Computed values

Formula  Space group  System  Theory  Remark  O–Ge separation averaged over 2 neighbours of the defect's oxygen atom (64-site supercell, single-k-point sampling) [Å]  N–Ge separation averaged over 3 neighbours of the defect's nitrogen atom (64-site supercell, single-k-point sampling) [Å]
diamond-cubic Ge  Fd-3m  O_i-N_Ge, C1-symmetric configuration, charge 0, at the experimental lattice  HSE06  the cell may be too small  1.764  1.937